First-principles data

crystal & case & functional & remark & change in outward dipole moment per cell from the initial surface to the transition state [e Å] \\
\hline
α-cristobalite SiO2(101) with a single-silanol surface concentration of 4.9 × 10¹⁴ cm⁻² & reaction O-SiH2(NHtBu)* + MeOH → O-SiH2(OMe)* + tBuNH2 (co-reactant's ligand exchange; following O-H* + SiH2(NHtBu)2 → O-SiH2(NHtBu)* + tBuNH2; the grafted Si is bonded to one O of the surface), lateral cell size 1.63 nm² & r²SCAN+rVV10 & the saddle covers only part of the step & 0.31 \\